Simulation summary

HSE06 hybrid DFT run on monoclinic HfO2 in P21/c, #14, H_{i}-V_{Hf} (remark: the host may rearrange around v_Hf–H_i(+1); v_Hf(+1) can rearrange into a lower defect; the host may rearrange around v_Hf(+1); a lower state of v_Hf(+1) may be missing) finished: pair binding energy for Fermi level at the host's own trapped hole's level (positive = bound) = 0.20 eV